Simulation summary

* Y5Sn13 intermetallic (No. 71): DFT (r2SCAN) average QTAIM atomic volume of Y 17.2 Å³, average QTAIM atomic volume of Sn 29.9 Å³
* calcium palladium germanide (Ca3Pd7Ge4) (No. 12): DFT (r2SCAN) average QTAIM atomic volume of Ca 12.8 Å³, average QTAIM atomic volume of Pd 20.2 Å³, average QTAIM atomic volume of Ge 17.8 Å³
* MnFePd4 intermetallic (No. 65): DFT (r2SCAN) average QTAIM atomic volume of Mn 10.4 Å³, average QTAIM atomic volume of Fe 10.8 Å³, average QTAIM atomic volume of Pd 16.4 Å³
* Sr2YCu2CoO7 (Fmmm): r2SCAN+U average QTAIM atomic volume of Sr 16.3 Å³, average QTAIM atomic volume of Y 11.8 Å³, average QTAIM atomic volume of Cu 9.6 Å³, average QTAIM atomic volume of Co 10.8 Å³, average QTAIM atomic volume of O 13.4 Å³
* C11H11Br2N2Sb (No. 11): r2SCAN+rVV10 average QTAIM atomic volume of N 13.7 Å³, average QTAIM atomic volume of H 6.2 Å³, average QTAIM atomic volume of C 10.7 Å³, average QTAIM atomic volume of Sb 22.7 Å³, average QTAIM atomic volume of Br 41.6 Å³
* Ba6RhO2 (P-1): r2SCAN+rVV10 average QTAIM atomic volume of Ba 51.7 Å³, average QTAIM atomic volume of Rh 43.3 Å³, average QTAIM atomic volume of O 20.8 Å³
* SnBa2GeSe5 (No. 36): r2SCAN+rVV10 average QTAIM atomic volume of Ba 26.8 Å³, average QTAIM atomic volume of Sn 23.1 Å³, average QTAIM atomic volume of Ge 17.3 Å³, average QTAIM atomic volume of Se 34.5 Å³
* actinium rhenium oxide (Ac2ReO5) (No. 87): DFT (r2SCAN) average QTAIM atomic volume of Ac 21.6 Å³, average QTAIM atomic volume of Re 13.7 Å³, average QTAIM atomic volume of O 14.8 Å³
* yttrium indium nitride (Y6In2N) (No. 225): DFT (r2SCAN) average QTAIM atomic volume of Y 19.8 Å³, average QTAIM atomic volume of In 44.7 Å³, average QTAIM atomic volume of N 15.5 Å³
* Sr2NiPd4Sn3 intermetallic (No. 115): DFT (r2SCAN) average QTAIM atomic volume of Sr 19.2 Å³, average QTAIM atomic volume of Ni 17.0 Å³, average QTAIM atomic volume of Pd 23.6 Å³, average QTAIM atomic volume of Sn 23.5 Å³
* CsCl-type AlPd: DFT (r2SCAN) average QTAIM atomic volume of Pd 21.8 Å³, average QTAIM atomic volume of Al 6.7 Å³
* strontium palladium platinum germanide (Sr2PdPt3Ge4) (No. 115): DFT (r2SCAN) average QTAIM atomic volume of Sr 17.7 Å³, average QTAIM atomic volume of Pd 20.2 Å³, average QTAIM atomic volume of Pt 24.6 Å³, average QTAIM atomic volume of Ge 16.9 Å³
* Mg6IrIn2 intermetallic (No. 71): DFT (r2SCAN) average QTAIM atomic volume of Mg 8.2 Å³, average QTAIM atomic volume of Ir 51.2 Å³, average QTAIM atomic volume of In 46.0 Å³
* C10H20O2 (No. 4): r2SCAN+rVV10 average QTAIM atomic volume of C 8.0 Å³, average QTAIM atomic volume of H 6.5 Å³, average QTAIM atomic volume of O 15.6 Å³
* W2RhPt intermetallic (No. 123): DFT (r2SCAN) average QTAIM atomic volume of W 13.8 Å³, average QTAIM atomic volume of Rh 14.8 Å³, average QTAIM atomic volume of Pt 17.3 Å³
* Pr2OSe2 (P21/c): DFT (r2SCAN) average QTAIM atomic volume of Pr 19.6 Å³, average QTAIM atomic volume of O 14.5 Å³, average QTAIM atomic volume of Se 33.4 Å³
* CaAu6Bi2 intermetallic (No. 156): DFT (r2SCAN) average QTAIM atomic volume of Ca 13.8 Å³, average QTAIM atomic volume of Au 21.2 Å³, average QTAIM atomic volume of Bi 25.8 Å³
* Mo6InSe4S4 (No. 1): DFT (r2SCAN) average QTAIM atomic volume of In 19.9 Å³, average QTAIM atomic volume of Mo 13.7 Å³, average QTAIM atomic volume of Se 26.4 Å³, average QTAIM atomic volume of S 23.6 Å³
* CrCo5Ir6 intermetallic (No. 71): DFT (r2SCAN) average QTAIM atomic volume of Cr 8.9 Å³, average QTAIM atomic volume of Co 9.7 Å³, average QTAIM atomic volume of Ir 16.2 Å³
* Cs2CeAcS4 (P2/m): r2SCAN+rVV10 average QTAIM atomic volume of Cs 38.3 Å³, average QTAIM atomic volume of Ce 21.2 Å³, average QTAIM atomic volume of Ac 25.1 Å³, average QTAIM atomic volume of S 35.4 Å³
* Ta4WMo5 (P4/mmm): DFT (r2SCAN) average QTAIM atomic volume of Ta 15.4 Å³, average QTAIM atomic volume of W 17.0 Å³, average QTAIM atomic volume of Mo 17.2 Å³
* YMg4Pd2 intermetallic (No. 136): DFT (r2SCAN) average QTAIM atomic volume of Y 17.7 Å³, average QTAIM atomic volume of Mg 9.2 Å³, average QTAIM atomic volume of Pd 45.1 Å³
* Sr2NiAs2 (C2/m): DFT (r2SCAN) average QTAIM atomic volume of Sr 19.8 Å³, average QTAIM atomic volume of Ni 18.6 Å³, average QTAIM atomic volume of As 32.0 Å³
* Y4PtAg3 intermetallic (No. 123): DFT (r2SCAN) average QTAIM atomic volume of Y 16.4 Å³, average QTAIM atomic volume of Pt 30.1 Å³, average QTAIM atomic volume of Ag 29.7 Å³